Calculated properties

Task: estimate the r2SCAN meta-GGA result for a (111)-oriented Zr2Ta3Ge4 surface (Pnma, No. 62).
Answer: surface energy 1.83 J m⁻²

Q: What does r2SCAN meta-GGA give for CeHf7O16 (P1, No. 1)?
A: The B0 is 212 GPa.

Q: What does r2SCAN meta-GGA give for the (100) surface of HfVW (Imma)?
A: The surface energy is 2.87 J m⁻².

Task: estimate the HSE06, as a correction to r2SCAN result for the (10-1) surface of α-SrSiO3 (C2/c).
Answer: HSE06 electron affinity 1.58 eV and ionisation energy calculated with HSE06 8.00 eV

Q: What does r2SCAN meta-GGA give for Pr2VSbO8 (I-4m2, No. 119) (remark: 4f moments left out)?
A: The magnetic moment per atom is 0.00 μB/atom.

Q: What does r2SCAN meta-GGA give for a (10-10)-oriented KPd3Hg2 surface (P6/mmm, No. 191)?
A: The surface energy is 0.79 J m⁻².

Task: estimate the r2SCAN+U result for K2CoO2 (P21/c, No. 14).
Answer: calculated direct band gap 2.68 eV

Q: What does r2SCAN meta-GGA give for TlCu3Se2 (C2/m)?
A: The ρ is 7.78 g/cm^3, the energy above the lowest-energy combination of other phases is 20 meV atom⁻¹ and the atomization energy per atom is 3.38 eV per atom.

Task: estimate the a search for surface states (r2SCAN+rVV10) result for AgTe (Pnma) (remark: may differ on a face or cut of like energy; a narrow gap among heavy atoms, without spin-orbit coupling).
Answer: calculated extension of empty surface states into the gap from the conduction band edge 0.00 eV, calculated band gap narrowing due to occupied surface states 0.15 eV and calculated total in-gap energy width of surface states 0.15 eV

Q: What does r2SCAN meta-GGA give for Mg4Ag5In (R-3m, No. 166)?
A: The B0 is 74 GPa.

Q: What does G₀W₀@r2SCAN give for Tl3(CO3)F (P63/m, No. 176)?
A: The calculated G₀W₀ quasiparticle band gap is 4.39 eV.

Q: What does r2SCAN meta-GGA give for Ce3Rh4Si4 (Immm, No. 71) (remark: the magnetic order is undecided)?
A: The magnetic moment per atom is 0.22 μB/atom.

Q: What does r2SCAN meta-GGA give for Gd2Mn3Cu9P7 (P-6, No. 174) (remark: the magnetic order is undecided)?
A: The maximum magnetic moment on an individual atom is 6.99 μ_B, the μ_0M_s is 0.36 T, the magnitude of the spin polarisation of the Fermi-level density of states is 12 % and the energy change from FM to the most stable non-FM ordering is -101 meV per magnetic atom.

Q: What does r2SCAN meta-GGA give for Sr23PtNb4O32 (Cm, No. 8)?
A: The cell volume per atom is 17.3 A^3/atom.

Task: estimate the r2SCAN meta-GGA result for Pd3Pt4 (P63/m).
Answer: cell volume per atom 15.2 A^3/atom

Task: estimate the RPBE result for a (01-12)-oriented ordered TbSe0.5S0.5 surface (R3m, No. 160).
Answer: RPBE ΔE_ads(*H) -0.75 eV, RPBE adsorption energy of NH2 -1.41 eV and RPBE ΔΔE_ads (H − NH2) 0.66 eV

Task: estimate the r2SCAN+rVV10, against HSE06's band edges result for Zr on V's site in V2O5 (C2/m).
Answer: donor level below the CBM 1.60 eV, acceptor ionisation energy (EA − EV) 1.54 eV, deepest defect energy level (above the VBM or below the CBM, whichever is closer) 1.54 eV, defect-related photoluminescence (PL) peak energy 0.76 eV and classical carrier capture barrier ΔEb 0.15 eV

Task: estimate the r2SCAN+rVV10, from the Fermi surface result for In3Te4 (R-3m, No. 166).
Answer: directionally averaged Drude plasma energy 3.21 eV

Task: estimate the r2SCAN meta-GGA result for Bi15PtV16O64 (I-4m2, No. 119).
Answer: calculated band gap Eg 0.89 eV

Q: What does r2SCAN meta-GGA give for V3W2O12 (Pbcn)?
A: The maximum magnetic moment on an individual atom is 0.52 μ_B, the μ_0M_s is 0.13 T, the magnitude of the spin polarisation of the Fermi-level density of states is 77 % and the energy change from FM to the most stable non-FM ordering is 7 meV per magnetic atom.

Q: What does r2SCAN+rVV10 give for Ta7S12 (C2/m, No. 12)?
A: The exfoliation energy (E_exf) is 27.1 meV Å⁻² and the non-dispersion part of the exfoliation energy is 5.65 meV Å⁻².

Q: What does HSE06 hybrid DFT give for Pr3SbO7 (Cmcm, No. 63)?
A: The E_form is -2.90 eV per atom.

Task: estimate the r2SCAN+rVV10 result for KSrNb2O6 (P4/mmm, No. 123).
Answer: E_form -3.04 eV per atom

Task: estimate the r2SCAN0 result for Sr7MgSn8F48 (Fm-3m, No. 225).
Answer: ρ 3.25 g/cm^3 and energy above the lowest-energy combination of other phases 25 meV atom⁻¹